Computed values

## amorphous SiO2 with 4.1 OH per nm², etch step (*O)2SiF2 + HCl(g) + H2O(g) → (*O)SiClF2 + *OH + H2O(g) (HCl breaking the Si-O back bond, with H2O as the proton's relay; once the site has reacted with 1 HF), at a site where one Si atom starts bonded to F at 1.57, F at 1.58, O at 1.59, O at 1.61 Å, 1.45 nm² cell
RPBE//r2SCAN+rVV10 results
remark: not checked against measurements; a proton is already shared or passed in the adsorbed state; one patch of a glass that a learned potential made; one site of one small amorphous model; the surface is metastable, as it has a lower form
ΔE_co-ads of the two molecules prior to reaction (negative means binding): -0.41 eV

## β-Si3N4(0001) slab capped with 6.0 NH2/nm² and 6.0 NH/nm², etch step (*N)2(*NH)Si(SH) + HF(g) + H2O(g) → (*N)2(*NH)SiF + H2O(g) + H2S(g) (HF replacing SH, with H2O as the proton's relay), 1.50 nm² cell
HSE06-D3(BJ)//r2SCAN+rVV10 with a CCSD(T) cluster correction results
remark: not checked against measurements
pre-reaction coadsorption energy of the two molecules (negative values indicate binding): -1.31 eV